compound & space group & system & functional & remark & theoretical smallest direct gap [eV] \\
\hline
SnGe$_2$N$_4$ & P2$_1$/m, No. 11 & (010) slab, 6.4 Å film & DFT (PBEsol) & - & 0.568 \\
Mo$_2$SSe$_3$ & Cm, No. 8 & - & HSE06@PBE & - & 1.776 \\
O3-NaCoO$_2$ & R-3m, No. 166 & (11-20) slab, 8.8 Å film & PW91 & doubtful: the gap is so narrow that the bands may be crossed or inverted & 0.048 \\
Sn$_2$Pt$_2$S$_7$Se & Cm, No. 8 & nanosheet, 1 layer & HSE06@PBE & - & 2.719 \\